Calculated properties

(211) Lu₃Sc₅Ni₈ surface (Pm3̄m, cubic), spin-unpolarized / r2SCAN meta-GGA / surface energy 1.55 J/m²
(201) YFe surface (Pnma, orthorhombic), spin-unpolarized / GGA-PBEsol / surface energy 1.62 J/m²
(100) wurtzite-derived BeCN₂ surface / r2SCAN meta-GGA / surface energy 1.49 J/m²
(102) Cu₃AsS₄ surface (I4̄2m, tetragonal) / r²SCAN+rVV10 / surface energy 0.51 J/m²
(001) Pt₂MoO₇ surface (P2₁/c, monoclinic) / r2SCAN meta-GGA (remark: may be polar) / surface energy 1.90 J/m²
(001) Cs₄ON₁₀ surface (C2, monoclinic) / r²SCAN+rVV10 (remark: perhaps lowered by a distortion) / surface energy 0.30 J/m²
Sc2MnCo3 (P63/mmc), (20-21) surface / r²SCAN+rVV10 / surface energy 2.28 J/m²
Sc2RhSb (Fm-3m), (111) surface / r2SCAN meta-GGA (remark: perhaps lowered by a distortion) / surface energy 0.49 J/m²
(104̄) cobalt monosilicide surface (P2₁/c, monoclinic), spin-unpolarized / r2SCAN meta-GGA / surface energy 2.08 J/m²
Li2RuNbO6 (R3), (10-10) surface / r2SCAN meta-GGA (remark: may be polar) / surface energy 1.26 J/m²
(101) zinc thiogallate surface (P4̄2m, tetragonal) / r2SCAN meta-GGA / surface energy 0.60 J/m²
(301) La₄BiO₄I surface (Cmmm, orthorhombic) / r2SCAN meta-GGA / surface energy 0.79 J/m²
(0001) BaSr₅TiRu₃SbO₁₈ surface (R3, rhombohedral) / r2SCAN meta-GGA / surface energy 0.66 J/m²
CoGe (P21/c), (012) surface / r2SCAN meta-GGA / surface energy 1.14 J/m²
(303̄1) ScNi₅ surface (P6/mmm, hexagonal) / r2SCAN meta-GGA / surface energy 2.18 J/m²
(100) Mn₂NiSb surface (Pmn2₁, orthorhombic) / r2SCAN meta-GGA / surface energy 0.85 J/m²